DFT results

| Crystal | Symmetry | Theory | Remark | Transverse wave speed c_T in a polycrystalline solid [km s⁻¹] | Debye temperature Θ_D from the average sound velocity [K] |
|---|---|---|---|---|---|
| orthorhombic Li₂AgAuTiS₄ | I222 | PBEsol | - | 1.927 | 235.8 |
| NaRbTe | F-43m | PBEsol | doubtful: two programs disagree under PBEsol | 1.023 | 99.49 |
| monoclinic Na₂Au₂SnPbO₄ | C2 | PBEsol | - | 1.340 | 177.1 |
| monoclinic Ag₂In₂SeSTe₂ | C2 | SevenNet-0 (machine-learned potential) | - | 1.297 | 138.8 |
| W3NbMo2Ru3Ni3 | P-1 | PBEsol | - | 3.071 | 426.4 |
| BaSr2Zn3O6 | C2 | SevenNet-l3i5 (machine-learned potential) | - | 2.450 | 322.4 |
| triclinic CuAuCdGeS₃Te | P1 | PET-OMat-S (machine-learned potential) | - | 1.742 | 201.6 |
| monoclinic FeCoSn₂Si₂ | C2 | PBEsol | - | 3.278 | 441.8 |
| monoclinic NiRu₃ | C2/m | PBEsol | - | 3.822 | 542.2 |
| trigonal ordered InP₀.₈₇₅As₀.₁₂₅ | P3m1 | PBEsol | - | 2.518 | 283.5 |
| tetragonal Y₂LuRu₂In | I4/mmm | PET-MAD-S 1.6 (machine-learned potential) | - | 2.297 | 275.2 |
| monoclinic La₆Sb₃Se₂S | C2/m | MACE-MPA-0 (machine-learned potential) | - | 2.347 | 246.2 |